Q: What does LAK on r2SCAN geometries give for a Zn atom (neighbours O at 1.93, 1.99 and 2.04 Å; H at 1.76 Å; nearest metal Zn at 3.02 Å; 1.76 Å from the defect) at an O vacancy holding two H (charge +2; as one H on metal and a hydroxyl; the missing O was bonded to 1 In, 1 Ga and 1 Zn; nearest metals Zn at 1.9 Å, In at 2.1 Å, Ga at 2.7 Å, Zn at 3.4 Å and Zn at 3.4 Å) in low-density a-InGaZnO4 (ρ = 5.53 g/cm³) (remark: such values missed their lab check; a learned potential made the glass)?
A: The quadrupole coupling C_Q of ⁶⁷Zn is -19.8 MHz and the field-gradient asymmetry η is 0.45.